- SrZn$_2$Cl$_2$F$_4$ (space group Cm): r²SCAN average volume per atom 17 A^3/atom
- Cs$_3$Bi$_3$SeS$_5$ (space group Cm): GGA-PBEsol average volume per atom 30 A^3/atom